Calculated properties

DFT (r2SCAN) gives the (100) facet of TaNb$_{2}$Mn$_{3}$ (No. 123) (half a plane of Mn termination above TaNb$_{2}$) a specific surface energy of 3.56 J m⁻². DFT (r2SCAN) gives the (10-1) facet of NiPt$_{3}$Si$_{4}$ (No. 11) (PtSi termination above Pt) a specific surface energy of 1.67 J m⁻². DFT (r2SCAN) gives the (100) surface of PbIn2S4 (Pnma) (ending in Pb over S) a specific surface energy of 0.40 J m⁻². DFT (r2SCAN) gives the (111) facet of B2 ZrPd (No. 221) (half a plane of Zr termination above Pd) a specific surface energy of 1.66 J m⁻². r2SCAN+rVV10 gives the (101) facet of stannous sulfate (No. 62) (half a plane of Sn termination above 2 O) a specific surface energy of 0.33 J m⁻². DFT (r2SCAN) predicts that the (10-10) facet of Ba$_{3}$HfSn$_{2}$O$_{9}$ (No. 164) (half a plane of O termination above BaSnO, 2 O and BaHfO) has a specific surface energy of 1.40 J m⁻². r2SCAN+rVV10 gives the (110) facet of ordered CdTe$_{0.875}$Se$_{0.125}$ (No. 216) (half a plane of Cd$_{4}$Te$_{4}$ termination above Cd$_{4}$Te$_{3}$Se) a specific surface energy of 0.45 J m⁻². DFT (r2SCAN) gives the (101) surface of BaMnAsF (P4/nmm) (ending in As over MnF) a specific surface energy of 0.76 J m⁻².